Calculated properties

1. dorallcharite (TlFe$_3$(SO$_4$)$_2$(OH)$_6$): r2SCAN+U first moment of the normalized thallium partial phonon density of states 56 cm^-1, first moment of the normalized iron partial phonon density of states 245 cm^-1, first moment of the normalized hydrogen partial phonon density of states 1656 cm^-1, first moment of the normalized sulfur partial phonon density of states 675 cm^-1, first moment of the normalized oxygen partial phonon density of states 470 cm^-1